DFT results

Si: silicon with 3 B, 1 N and 1 H added, and 3 Si removed, in charge state −2, structure 94d7e6 by PBEsol -> energy from the start -1.75 eV
HfO2: polar orthorhombic HfO2 with 1 C and 1 Zr added, and 1 Hf and 2 O removed, in charge state +2, structure 63090c by r²SCAN -> energy from the start -0.44 eV